r²SCAN predicts that K3NaCu2H6 in P-3m1 has an electron density of states mass of 0.99 m_e, an effective density of conduction states at 300 K of 2.5e+19 per cm³, a distance to the next conduction band of 2.09 eV, a hole mass of 3.0 m_e, a hole density of states mass of 12 m_e and an effective density of valence states at 300 K of 1e+21 per cm³.
r²SCAN predicts that YCuS2 in P2_12_12_1 has an electron density of states mass of 0.64 m_e, an effective density of conduction states at 300 K of 1.3e+19 per cm³, a distance to the next conduction band of 0.21 eV, a hole mass of 1.4 m_e, a hole density of states mass of 1.6 m_e and an effective density of valence states at 300 K of 5.1e+19 per cm³.
r²SCAN predicts that Cs2K2B10O17 in C2/c has an electron density of states mass of 0.61 m_e, an effective density of conduction states at 300 K of 1.2e+19 per cm³, a distance to the next conduction band of 0.88 eV, a hole mass of 4.5 m_e, a hole density of states mass of 4.8 m_e and an effective density of valence states at 300 K of 2.6e+20 per cm³.
r²SCAN gives EuLuSi4N7 in P6_3mc an electron density of states mass of 0.48 m_e, an effective density of conduction states at 300 K of 8.4e+18 per cm³, a distance to the next conduction band of its spin of 0.00 eV, a distance to the conduction bottom of the other spin of 0.25 eV, a hole mass of 15 m_e and a hole density of states mass of 11 m_e.
r²SCAN gives Ba2LaNpO6 in P2_1/c an electron density of states mass of 14 m_e, an effective density of conduction states at 300 K of 1.3e+21 per cm³, a distance to the next conduction band of its spin of 0.00 eV, a hole mass of 14 m_e, a hole density of states mass of 9.0 m_e and an effective density of valence states at 300 K of 6.8e+20 per cm³.
r²SCAN+U gives ThPaV2O8 in I-4 an electron density of states mass of 2.9 m_e, an effective density of conduction states at 300 K of 1.3e+20 per cm³, a distance to the next conduction band of its spin of 0.56 eV, a distance to the conduction bottom of the other spin of 0.70 eV, a hole mass of 12 m_e and a hole density of states mass of 13 m_e.
r²SCAN predicts that Sr3Al2WO9 in P-3m1 has an electron density of states mass of 1.8 m_e, an effective density of conduction states at 300 K of 6.1e+19 per cm³, a distance to the next conduction band of 0.07 eV, a hole mass of 1.6 m_e, a hole density of states mass of 1.9 m_e and an effective density of valence states at 300 K of 6.6e+19 per cm³.
r²SCAN gives rhombohedral barium bismuthate an electron density of states mass of 0.58 m_e, an effective density of conduction states at 300 K of 1.1e+19 per cm³, a distance to the next conduction band of 4.19 eV, a hole mass of 0.67 m_e, a hole density of states mass of 4.0 m_e and an effective density of valence states at 300 K of 2e+20 per cm³.
r²SCAN predicts that Na2BeO2 (sodium beryllate) in P2_1/c has an electron density of states mass of 0.50 m_e, an effective density of conduction states at 300 K of 8.9e+18 per cm³, a distance to the next conduction band of 1.02 eV, a hole mass of 17 m_e, a hole density of states mass of 14 m_e and an effective density of valence states at 300 K of 1.3e+21 per cm³.
r²SCAN predicts that AuAsF6 in Ia-3 has an electron density of states mass of 0.50 m_e, an effective density of conduction states at 300 K of 8.9e+18 per cm³, a distance to the next conduction band of 2.17 eV, a hole mass of 11 m_e, a hole density of states mass of 22 m_e and an effective density of valence states at 300 K of 2.6e+21 per cm³.
r²SCAN predicts that BaTiPoO6 in P-31c has an electron density of states mass of 1.1 m_e, an effective density of conduction states at 300 K of 3e+19 per cm³, a distance to the next conduction band of 0.00 eV, a hole mass of 5.7 m_e, a hole density of states mass of 10 m_e and an effective density of valence states at 300 K of 7.9e+20 per cm³.
r²SCAN predicts that SrAg2V4O12 in P4/nbm has an electron density of states mass of 13 m_e, an effective density of conduction states at 300 K of 1.2e+21 per cm³, a distance to the next conduction band of 0.00 eV, a hole mass of 9.0 m_e, a hole density of states mass of 7.0 m_e and an effective density of valence states at 300 K of 4.6e+20 per cm³.
r²SCAN predicts that HgCdGe2O6 in C2/c has an electron density of states mass of 0.36 m_e, an effective density of conduction states at 300 K of 5.5e+18 per cm³, a distance to the next conduction band of 2.48 eV, a hole mass of 3.9 m_e, a hole density of states mass of 5.8 m_e and an effective density of valence states at 300 K of 3.5e+20 per cm³.
r²SCAN predicts that Sr2SeF2 in I4/mmm has an electron density of states mass of 0.66 m_e, an effective density of conduction states at 300 K of 1.3e+19 per cm³, a distance to the next conduction band of 0.47 eV, a hole mass of 0.92 m_e, a hole density of states mass of 7.7 m_e and an effective density of valence states at 300 K of 5.4e+20 per cm³.
r²SCAN+rVV10 predicts that RbLi2(NH2)3 in Cmcm has an electron density of states mass of 0.49 m_e, an effective density of conduction states at 300 K of 8.5e+18 per cm³, a distance to the next conduction band of 1.54 eV, a hole mass of 2.0 m_e, a hole density of states mass of 4.0 m_e and an effective density of valence states at 300 K of 2e+20 per cm³.
r²SCAN+rVV10 predicts that CaYbInSe4 in Pnma has an electron density of states mass of 8.2 m_e, an effective density of conduction states at 300 K of 5.9e+20 per cm³, a distance to the next conduction band of its spin of 0.00 eV, a hole mass of 2.8 m_e, a hole density of states mass of 4.2 m_e and an effective density of valence states at 300 K of 2.2e+20 per cm³.
r²SCAN+rVV10 gives C12H15ClN4O3 in P-1 an electron density of states mass of 8.7 m_e, an effective density of conduction states at 300 K of 6.5e+20 per cm³, a distance to the next conduction band of 0.26 eV, a hole mass of 26 m_e, a hole density of states mass of 18 m_e and an effective density of valence states at 300 K of 2e+21 per cm³.
r²SCAN+rVV10 gives CuIn4AlSe8 in P-42m an electron density of states mass of 0.15 m_e, an effective density of conduction states at 300 K of 1.4e+18 per cm³, a distance to the next conduction band of 0.88 eV, a hole mass of 1.7 m_e, a hole density of states mass of 10 m_e and an effective density of valence states at 300 K of 7.9e+20 per cm³.
r²SCAN gives CaNpVO6 in C2/c an electron density of states mass of 22 m_e, an effective density of conduction states at 300 K of 2.6e+21 per cm³, a distance to the next conduction band of its spin of 0.00 eV, a hole density of states mass of 24 m_e, an effective density of valence states at 300 K of 3e+21 per cm³ and a distance to the next valence band of its spin of 0.00 eV.
r²SCAN gives AgPd(SO4)2 in P-1 an electron density of states mass of 13 m_e, an effective density of conduction states at 300 K of 1.2e+21 per cm³, a distance to the next conduction band of its spin of 0.12 eV, a hole mass of 2.6 m_e, a hole density of states mass of 2.5 m_e and an effective density of valence states at 300 K of 9.9e+19 per cm³.
r²SCAN+rVV10 predicts that Cs3Rb4NaCl8 in R-3m has an electron density of states mass of 0.44 m_e, an effective density of conduction states at 300 K of 7.3e+18 per cm³, a distance to the next conduction band of 0.68 eV, a hole mass of 5.7 m_e, a hole density of states mass of 16 m_e and an effective density of valence states at 300 K of 1.6e+21 per cm³.
r²SCAN predicts that Al(IO3)3 (aluminum iodate) in P6_3 has an electron density of states mass of 0.89 m_e, an effective density of conduction states at 300 K of 2.1e+19 per cm³, a distance to the next conduction band of 0.11 eV, a hole mass of 10 m_e, a hole density of states mass of 19 m_e and an effective density of valence states at 300 K of 2e+21 per cm³.
r²SCAN+U gives Co2P5O16 in P2/c an electron density of states mass of 7.0 m_e, an effective density of conduction states at 300 K of 4.7e+20 per cm³, a distance to the next conduction band of its spin of 0.00 eV, a distance to the conduction bottom of the other spin of 2.42 eV, a hole mass of 4.1 m_e and a hole density of states mass of 4.9 m_e.
r²SCAN predicts that AgV2O6 in P-1 has an electron density of states mass of 5.4 m_e, an effective density of conduction states at 300 K of 3.2e+20 per cm³, a distance to the next conduction band of its spin of 1.64 eV, a hole mass of 1.4 m_e, a hole density of states mass of 4.2 m_e and an effective density of valence states at 300 K of 2.1e+20 per cm³.